1. (010) Zr₅TiZn₆ surface (space group Cmmm), 6.9 Å thick layer: r2SCAN (remark: doubtful) density of states within about 0.2 eV of the Fermi level 0.859 states/eV per atom